{"formula": "Ti3S2Te4", "sg": "P3m1", "xc": "r2SCAN+rVV10", "single-crystal elastic constant C33 [GPa]": 35.70, "single-crystal elastic constant C44 [GPa]": 11.51, "Poisson's ratio (Hill)": 0.237}